Simulation summary

We ran ωB97X-D3(BJ) on the V(C₂H₅)Cl₃···Zn(C₂H₅)Cl product complex formed by gas-phase ligand exchange between VCl₄ and Zn(C₂H₅)₂ (doublet) and found that its distance between the Zn and Cl atoms that become bonded in the reaction is 2.35 Å and its Mayer bond order (MBO) of the Zn–Cl bond created during the reaction is 0.49.